Simulation summary

Compound	Symmetry	Case	Theory	Mean distance from F to 2 Si neighbours (for the defect's F) [Å]
disilicon dinitride oxide (Si2N2O)	No. 36	defect pair of a F substitutional on O and the O vacancy, defect charge +1, near-Cs geometry, strictly C1	HSE06 at r2SCAN's lattice	1.789